| crystal | case | functional | remark | transition level above valence band of monoclinic HfO2 (+2/+1) [eV] |
|---|---|---|---|---|
| near-interface V_O, monoclinic HfO₂(001) on amorphous SiO₂ | d = 1.5 Å from interface 1 into m-HfO₂ | HSE06 | one site in one model; a lower state of another sort isn't counted; this method missed its lab check | 3.39 |